First-principles data

| Formula | System | Method | Remark | Initial-state contribution to the Ga 1s binding energy shift from the average over Ga atoms in the defect-free film [eV] | Defect-induced initial-state shift in the Ga 1s binding energy of the same atom [eV] |
|---|---|---|---|---|---|
| amorphous InGaZnO4 | Ga atom (bonded to 4 O; 3.84 Å from the defect) at interstitial H (charge -1; as H on metal; nearest metals In at 1.8 Å, In at 2.0 Å, Ga at 3.0 Å, Ga at 3.0 Å and In at 3.1 Å) | r2SCAN | not checked against measurements; a learned potential made the glass; usually not the lowest form at this charge; includes a lasting rearrangement of the glass; without the cell's charged background, about 0.2 eV higher per unit of positive charge; with the core hole its sign may differ | -0.18 | -0.20 |